First-principles data

Within optB88-vdW//rev-vdW-DF2, the reaction Ru(chd)(CO)* → Ru(chd)* + CO* on Ru(0001) (chd: 1,3-cyclohexadiene) (remark: the same calculation in rev-vdW-DF2 missed its lab check) is found to have an intrinsic activation energy of the surface step, from the adsorbed reactant of 0.29 eV.
Within r²SCAN+rVV10//rev-vdW-DF2, the reaction MoO(PhEt)* → Mo(PhEt)* + O* on Mo(110) (PhEt: ethylbenzene) (remark: the same calculation in rev-vdW-DF2 missed its lab check; the saddle has no imaginary mode on a rigid slab) is found to have an intrinsic activation energy of the surface step, from the adsorbed reactant of 0.83 eV.